| compound | system | functional | principal ¹³C hyperfine coupling constant of smallest magnitude [MHz] | intermediate-magnitude principal value of the ¹³C hyperfine tensor [MHz] | largest-magnitude principal value of the ¹³C hyperfine tensor [MHz] | core-polarization correction to the ¹³C Fermi-contact hyperfine coupling [MHz] |
|---|---|---|---|---|---|---|
| 4H-SiC | F_i–O_C complex, 4H polytype, charge 0, spin 1/2, on the quasi-cubic site of C, about Cs symmetry, nucleus: C with 4 Si at 1.84 to 1.89 Å, 1.84 Å from the atom with the most spin, mean of 2 alike | HSE06 | 22.1 | 22.5 | 25.0 | 1.39 |